Calculated properties

HSE06 run on germanium dioxide (GeO2) (C2/m), -0.5% uniaxial strain parallel to [001] finished: longest distance from O to its first shell of neighbours = 1.746 Å, mean transverse strain = 0.180 %
rVV10 run on C15H26O3S (P1) finished: longest distance from O to its first shell of neighbours = 1.551 Å
r²SCAN+rVV10 run on tin monoxide (SnO) (Pca2_1), +3% uniaxial strain parallel to [100] finished: longest distance from O to its first shell of neighbours = 2.129 Å, mean transverse strain = -0.189 %
HSE06+D3 run on C6H8O4 (P1) finished: longest distance from O to its first shell of neighbours = 1.434 Å
r²SCAN run on ZrTi2GeO8 (Cm), at 2.5 GPa finished: longest distance from O to its first shell of neighbours = 2.433 Å, change in volume = -1.256 %
r²SCAN run on inverse perovskite Sr3GeO (Pnma), (001) biaxial strain, ε = -0.75% finished: longest distance from O to its first shell of neighbours = 2.566 Å, strain normal to the (001) plane = 0.482 %
r²SCAN+D3(BJ) run on KOsOCl4 (C2/m), -0.8% uniaxial strain parallel to [010] finished: longest distance from O to its first shell of neighbours = 1.838 Å, mean transverse strain = 0.258 %
r²SCAN+D3(BJ) run on C6H14N4O4Te2 (P-1), at 0.5 GPa finished: longest distance from O to its first shell of neighbours = 1.444 Å, change in volume = -4.461 %